ωB97M-V/SMD//B3LYP-D4 with no outer waters predicts that [ReO3(C3H3O4)(H2O)2] in aqueous solution (distorted octahedral, singlet, ligand bound by 1 carboxyl O, protonated at carboxyl O; ligand, in any protonation state: malonate) has a Wiberg bond order from Re to the ligand's carboxyl O of 0.39, a lowest Wiberg bond order from Re to oxo of 1.54, a highest Wiberg bond order from Re to oxo of 1.58, a lowest Wiberg bond order from Re to water of 0.24 and a highest Wiberg bond order from Re to water of 0.26. DFT-r2SCAN gives the 13 O atoms (those within 4 Å of the defect) at an O vacancy (charge +2; the missing O was bonded to 4 Zn; nearest metals Zn at 1.9 Å, Zn at 2.0 Å, Zn at 2.2 Å, Zn at 2.5 Å and Zn at 3.4 Å) in amorphous In-Ga-Zn oxide (In:Ga:Zn = 1:1:4) (remark: not checked against measurements; a learned potential made the glass; includes a lasting rearrangement of the glass; without the cell's charged background, about 0.2 eV higher per unit of positive charge) a mean initial-state O 1s binding-energy shift (relative to the same atoms without the defect) of 0.27 eV. r2SCAN+rVV10 predicts that the band of the Si-O stretch of O bonded to Hf and Si (mixed with the Hf-O stretch of O bonded to Hf and Si; one mode per cell) at the reacting site after the step Hf-O-H* + Hf(NMe2)4 → Hf-O-Hf(NMe2)3* + HNMe2 (earlier: HfCl4 binds at O-H and loses Cl as HCl, then H2O replaces the grafted group's Cl with OH, releasing HCl (three times)) on alpha-cristobalite SiO2 (101) surface carrying 4.9 × 10¹⁴ single silanols/cm² (1.6 nm² cell) (remark: the product may have lower forms) has a mean length of the stretching bonds of 1.609 Å, a Cartesian force constant between the bond's two atoms (along the bond) of 26.0 eV/Å² and a share of the named motion in the band of 51 %. DFT (LDA) predicts that Be+Si co-substituted rocksalt AlN (cation-site fractions: 25% Be, 25% Si) (stress-free, one quasi-random Al24Be12Si12N48 cell) (remark: the same calculation in HSE06 missed its lab check) has a calculated band gap (counting any defect levels) of 3.60 eV.